DFT results

Crystal	Space group	Case	Functional	Remark	Result
Co3Cu	P-3m1	+1.5% biaxial strain in the (11-20) plane	PET-OMat-S (machine-learned potential)	-	E(ε) − E(0) 4.680 meV atom⁻¹; average of the two in-plane principal stresses (tension taken as positive) 4.491 GPa
Mg2HgZnO4	No. 99	+1.2% [110]/[001] shear strain	PET-MAD-S 1.6 (machine-learned potential)	-	E(ε) − E(0) 0.226 meV atom⁻¹; stress in shear 0.506 GPa
TiMo2	No. 69	uniaxially strained by -1% along [010]	EAM (force field)	-	E(ε) − E(0) 1.304 meV atom⁻¹; tension-positive uniaxial stress -2.577 GPa
ScInAlN3	No. 12	-1.2% equibiaxial strain in (100)	DFT-LDA	-	E(ε) − E(0) 3.883 meV atom⁻¹; average of the two in-plane principal stresses (tension taken as positive) -4.855 GPa
marcasite iron disulphide	-	-1% equibiaxial strain in (001)	PET-OMAD-S (machine-learned potential)	-	E(ε) − E(0) 3.012 meV atom⁻¹; average of the two in-plane principal stresses (tension taken as positive) -3.745 GPa
Ag3Cu3Al2	No. 166	-3.6% biaxial strain in (0001), no Poisson relaxation	MACE-MPA-0 (machine-learned potential)	-	E(ε) − E(0) 35.78 meV atom⁻¹; average of the two in-plane principal stresses (tension taken as positive) -11.95 GPa
Ca3PSb	No. 25	-2.25% equibiaxial strain in (010)	DFT (PBE)	-	E(ε) − E(0) 5.852 meV atom⁻¹; average of the two in-plane principal stresses (tension taken as positive) -1.175 GPa
Fe5CoNi2B8	Pm	+2% uniaxial strain along [100]	MACE-MPA-0 (machine-learned potential)	-	E(ε) − E(0) 1.834 meV atom⁻¹; tension-positive uniaxial stress 3.729 GPa
Mo3ReS8	No. 44	uniaxially strained by +2.4% along [100]	PBE+D3(BJ)	-	E(ε) − E(0) 4.610 meV atom⁻¹; tension-positive uniaxial stress 3.446 GPa
elpasolite-type Cs2AgInF6	-	uniaxially strained by -1.5% along [001]	DFT (PBEsol)	-	E(ε) − E(0) 1.099 meV atom⁻¹; tension-positive uniaxial stress -0.674 GPa
2H-WSe2	P63/mmc	-2% biaxial strain in the (0001) plane	PET-OMat-S+D3(BJ) (machine-learned potential)	-	E(ε) − E(0) 11.51 meV atom⁻¹; average of the two in-plane principal stresses (tension taken as positive) -4.745 GPa
Hf3ZrO8	No. 38	uniaxially strained by +1.6% along [100], zero transverse strain	PET-OMat-S (machine-learned potential)	-	E(ε) − E(0) 3.119 meV atom⁻¹; tension-positive uniaxial stress 5.487 GPa
LaPd2Sb2	No. 129	+1.12% [110]/[001] shear strain	PET-OMAD-S (machine-learned potential)	doubtful: the cells may differ in a second way, such as a distortion that only some of them made, so their differences needn't come from the stated change	E(ε) − E(0) -0.690 meV atom⁻¹; stress in shear 0.423 GPa
10H-zinc(II) sulfide	No. 186	uniaxially strained by -3% along [11-20]	PET-OMat-S (machine-learned potential)	-	E(ε) − E(0) 5.355 meV atom⁻¹; tension-positive uniaxial stress -2.879 GPa
MnMoO4	Cmmm	+1% biaxial strain in the (010) plane, other dimensions held	PET-OMat-S (machine-learned potential)	-	E(ε) − E(0) 11.49 meV atom⁻¹; average of the two in-plane principal stresses (tension taken as positive) 4.873 GPa
cobalt monotelluride	No. 194	+1.5% equibiaxial strain in (0001)	MACE-MPA-0 (machine-learned potential)	-	E(ε) − E(0) 5.235 meV atom⁻¹; average of the two in-plane principal stresses (tension taken as positive) 3.086 GPa